DFT results

| Formula | Symmetry | System | Theory | Remark | Result |
|---|---|---|---|---|---|
| RuIr3O8 | Immm, no. 71 | (101) surface plane, outermost layer half a layer of Ru, subsurface O | r²SCAN | - | surface energy σ 2.34 J/m² |
| δ-Ni2Al3 | - | Al–Ni exchange defect, charge: 0 | r²SCAN | - | E_f (close antisite pair) 2.57 eV |
| HgZn3Te4 | Pmn21, no. 31 | - | r2SCAN+rVV10 | - | cell volume per atom 29.6 A^3/atom |
| Ba2MnTeO6 | Fm-3m | - | r2SCAN+U | - | hull distance 0.0 meV atom⁻¹; volumetric mass density 6.59 g/cm^3; ΔEf with SOC -2.407 eV/atom |
| Ta2C | Pnnm, no. 58 | (010) surface plane, outermost layer Ta, subsurface C | r²SCAN | - | Δz of surface Ta (positive away from the slab center) -0.18 angstrom |
| ScSbSe3 | P21/m, no. 11 | point defect V_Sc, in the growth limit that most favours this defect | r2SCAN+rVV10 with HSE06 band edges | further charges may be stable | defect formation enthalpy with the Fermi energy at midgap -0.76 eV |
| Bi4As2Se3 | P-3m1, no. 164 | - | r2SCAN+rVV10 | - | minimum bismuth–selenium bond distance d_min 2.85 angstrom; minimum bismuth–arsenic bond distance d_min 2.88 angstrom |
| Ba4TiN4 | P-1, no. 2 | point defect H_i, equilibrated with the crystal's decomposition phases | r2SCAN with HSE06 band edges | - | defect formation energy of the +1 charge state for EF at the valence band edge -0.56 eV; defect formation energy of the 0 charge state for EF at the valence band edge 0.74 eV; defect formation energy of the -1 charge state for EF at the valence band edge 1.54 eV |
| 2H-WS2 | P63/mmc | vacancy of S next to a vacancy of S | HSE | - | complex binding energy ((V_S–V_S) (q = 0) formed from V_S (q = 0) + V_S (q = 0), energy released on pairing) 0.19 eV; complex binding energy ((V_S–V_S) (q = -1) formed from V_S (q = -1) + V_S (q = 0), energy released on pairing) 0.29 eV |
| Cu2HgSiTe2Se2 | C2, no. 5 | point defect V_Se | r2SCAN+rVV10 with HSE06 band edges | - | E(1-/0) - E_VBM 0.80 eV; E_CBM - E(1-/0) 0.04 eV |
| Be0.625Zn0.375SiN2 | Pna21, no. 33 | configurationally random alloy | r²SCAN | - | cell volume per atom 9.1 A^3/atom |
| Li2In2SiSe6 | Cc, no. 9 | substitutional samarium on the indium site, site 4a at 0.34 0.07 0.01 | HSE | 4f levels left out | E(0/1+) - E_VBM 0.01 eV; E_CBM - E(0/1+) 2.45 eV |
| CaPd2As2 | I4/mmm, no. 139 | (001) surface plane, outermost layer Ca, subsurface As | r²SCAN | - | WF 2.36 eV |
| beta-Fe2O(PO4) | I41/amd | (001) surface, ending in half a plane of Fe over 2 O | r²SCAN | - | surface energy σ 0.89 J/m² |
| Cd3BeSe4 | P-43m, no. 215 | point defect Er_Cd | r2SCAN+rVV10 with HSE06 band edges | 4f levels left out | E(0/1+) - E_VBM 2.10 eV; E_CBM - E(0/1+) 0.02 eV |
| Sn(IO3)4 | P-1, no. 2 | point defect Sn_i | r2SCAN+rVV10 with HSE06 band edges | further charges may be stable | zero-phonon line for electron capture in charge state +4 2.14 eV; lattice reorganization energy λ (e⁻ capture, initial q = +4) 0.57 eV; mean phonon energy ħω for electron capture at q = +4 44 meV; lower bound on the HR factor for electron capture at charge +4 13.1; classical energy barrier to non-radiative electron capture by the defect in charge state +4 1.07 eV; photoluminescence peak energy for radiative recombination of a conduction-band electron with the defect in charge state +4 1.57 eV |
| Sm2Zn6Ge3 | P-62m, no. 189 | (11-21) surface plane, outermost layer Zn, subsurface Ge | r²SCAN | - | WF 4.42 eV |
| Ba4MgAu | P-1 | neutral Au vacancy, Au-rich | r²SCAN | - | defect formation enthalpy ΔHf 1.72 eV |
| LaSeF | P63/mmc, no. 194 | point defect F_Se, in the growth limit that most favours this defect | r2SCAN with HSE06 band edges | - | defect formation energy of the +1 charge state for EF at the valence band edge -1.08 eV; defect formation energy of the 0 charge state for EF at the valence band edge 1.52 eV |
| Nb5Se8 | C2/m, no. 12 | - | r2SCAN+rVV10 | - | minimum niobium–selenium bond distance d_min 2.58 angstrom |
| Ba3Sb2O | Pbam, no. 55 | (100) surface plane, outermost layer O, subsurface Ba and, on the other side, outermost layer Ba, subsurface Sb | r2SCAN+rVV10 | - | surface energy averaged over both terminations 0.72 J/m²; occupied surface-state energy referenced to the valence band top 0.27 eV; mean surface stress (fxx + fyy)/2 (tension positive) 1.0 N/m |
| BeO | P63mc | H migration by the interstitial mechanism, wurtzite, charge -1 | HSE | - | migration barrier in the (0 0 1) plane 1.32 eV |
| monoclinic Ga2O3 | - | (In_Ga–Li_Ga) defect complex | HSE | the host may rearrange around In_Ga–Li_Ga(+1) | E(0/1+) - E_VBM 0.90 eV; E_CBM - E(0/1+) 3.28 eV |
| LaIrGe | I41md, no. 109 | (112) surface plane, outermost layer Ir, subsurface La and, on the other side, outermost layer Ge, subsurface La | r²SCAN | - | surface energy averaged over both terminations 1.10 J/m²; mean surface stress (fxx + fyy)/2 (tension positive) 0.4 N/m |